{"compound": "VCo8", "space_group": "I4/mmm", "system": "neutral H interstitial, 27-atom cell", "method": "LDA", "remark": "doubtful", "density of states within about 0.4 eV of the Fermi level [states/eV per atom]": 1.323, "spin polarisation near the Fermi level [%]": -41.24, "net spin moment of the cell [μB]": 27.18, "largest spin moment on one atom [μB]": 1.293}
{"compound": "Sn₂Se₃", "space_group": "R3̄m", "method": "HSE06+D3(BJ)", "calculated band gap [eV]": 0.0}
{"compound": "Sc₅GeSe₅", "space_group": "P1̄", "system": "neutral interstitial Sc, cell size N_atoms = 33", "method": "r2SCAN", "largest shift of a host atom [Å]": 0.064}
{"compound": "Ag₃Ga₂AlS₆", "space_group": "I4̄", "method": "PET-OMat-S+D3(BJ) (machine-learned potential)", "energy of formation [eV per atom]": -0.7}